First-principles data

r2SCAN+rVV10 gives CsCe2Se6 in Immm a closest Se–Se contact distance of 2.36 Å, a first-neighbor distance r(Ce–Se) of 2.93 Å and a first-neighbor distance r(Cs–Se) of 3.67 Å. r2SCAN predicts that Ca₅Au₂Sb in No. 140 has a closest Au–Au contact distance of 2.86 Å, a first-neighbor distance r(Ca–Au) of 3.06 Å and a first-neighbor distance r(Ca–Sb) of 3.37 Å. r2SCAN+rVV10 predicts that C₂₄H₂₆Br₂Si₂ in No. 2 has a first-neighbor distance r(C–H) of 1.08 Å, a closest C–C contact distance of 1.22 Å, a first-neighbor distance r(Si–C) of 1.83 Å and a first-neighbor distance r(C–Br) of 1.90 Å. r2SCAN gives Fe₆Ga₂N in No. 123 a first-neighbor distance r(Fe–N) of 1.92 Å, a closest Fe–Fe contact distance of 2.49 Å and a first-neighbor distance r(Fe–Ga) of 2.56 Å.